At the DFT-PBEsol level, ZrCoZn (Imma) shows an elastic Debye temperature of 396.1 K.

According to GAM, tetragonal Ba2ZnO2ClBr (#107) has an elastic Debye temperature of 228.0 K.

According to DFT-PBEsol, orthorhombic calcium sulfate (#63) has an elastic Debye temperature of 430.0 K.

According to BEEF-vdW, ZnSiN2 (I-42d) has an elastic Debye temperature of 752.7 K.